Computed values

| Crystal | System | Theory | Remark | Result |
|---|---|---|---|---|
| amorphous InGaZnO4 (quenching rate = 3 K/ps) with one O atom replaced by N | at an O site with original In–O bond lengths of 2.06, 2.09 and 2.10 Å, EF at the CBM, referenced to ½N2 and ½O2 | hybrid DFT (HSE06) | a learned potential made the glass; not checked against measurements, and a related check on crystals missed; a single hole may be bound too weakly; one site in one model | energy required to form the defect in charge state 0 4.66 eV |
| Co(CH2CHCH)(CO)3_ads on cobalt (0001) | - | optB88-vdW//rev-vdW-DF2 | the same calculation in rev-vdW-DF2 missed its lab check | formation energy ΔEf with respect to solid cobalt and gaseous CH4, H2O and H2 6.50 eV |
| interstitial H in a non-crystalline In-Ga-Zn mixed oxide (In:Ga:Zn = 3:1:1 by moles of metal) | averaged across sites, EF at the CBM, relative to half the H2 energy | DD-PBE0 | a learned potential made the glass; not checked against measurements | energy required to form the defect in charge state +1 -0.63 eV; defect formation energy for q = -1, with only the hydride counted at q = -1 1.00 eV |
| Zn(C2H5)_ads on tungsten (110) | - | r2SCAN+rVV10//rev-vdW-DF2 | the same calculation in rev-vdW-DF2 missed its lab check | formation energy relative to Zn(s), CH4(g) and H2(g) 0.81 eV |
| Si-terminated C49-TiSi2(021) slab (cell edges a < c < b) with adsorbed CCHCHC | - | rev-vdW-DF2 | this method missed its lab check | formation energy relative to CH4(g) and H2(g) 4.76 eV |
| CHCCHCCHCO adsorbed on Ru(0001) | - | optB88-vdW//rev-vdW-DF2 | the same calculation in rev-vdW-DF2 missed its lab check | formation energy taking CH4(g), H2O(g) and H2(g) as reference states 5.57 eV |
| interstitial O2 molecule in 1:3:6 amorphous In-Ga-Zn oxide (ratio In:Ga:Zn) | relative to gas-phase O2 with the Fermi level at the bottom of the conduction band, in the configuration beside a void that for defect charge 0 is triplet O2, one oxygen atom bonded to zinc at 2.32 Å and the other to no metal | DFT (r2SCAN) | a learned potential made the glass; not checked against measurements, and a related check on crystals missed; without dispersion; one site in one model | energy required to form the defect in charge state 0 0.63 eV; energy required to form the defect in charge state -1 -0.23 eV |
| atomic B adsorbed on Al/Co-terminated CoAl(110) | - | optB88-vdW//rev-vdW-DF2 | the same calculation in rev-vdW-DF2 missed its lab check | formation energy relative to BH3(g) and H2(g) -0.86 eV |
| cyclo-CH(O)CHCHCHCH adsorption structure on Mo(111) | - | RPBE//rev-vdW-DF2 | the same calculation in rev-vdW-DF2 missed its lab check | formation energy taking H2O(g), CH4(g) and H2(g) as reference states 5.73 eV |
| Cl occupying the oxygen site in a-In2O3 | O site with In nearest neighbors at 2.09, 2.14, 2.21 and 2.27 Å before doping, EC − EF = 0, energies referred to ½Cl2 and ½O2 | HSE06 (relaxed in HSE06) | a learned potential made the glass; not checked against measurements; one site in one model; a lower form of another sort isn't counted | energy required to form the defect in charge state +1 1.75 eV |
| Si vacancy close to the SiO2/4H-SiC interface, SiO2 covering both polar faces of the 4H-SiC | 3.8 Å into the 4H-SiC from interface 2, the C face, (000-1), of 4H-SiC against SiO2, at a site bonded to 4 C, Fermi level at the VBM of 4H-SiC, against Si | hybrid DFT (HSE06) | one site in one model; not checked against measurements | formation energy of the -1 charge state 9.45 eV; formation energy of the -2 charge state 11.89 eV; formation energy of the -3 charge state 14.82 eV; formation energy of the -4 charge state 18.28 eV |
| adsorbed Mo(HF)(NH)F2 on β-phase Mo2N(001) with a mixed Mo–N termination | - | rev-vdW-DF2 | this method missed its lab check; some starts fell apart, so it may be short-lived | formation energy ΔEf with respect to solid molybdenum and gaseous HF, NH3 and H2 -2.89 eV |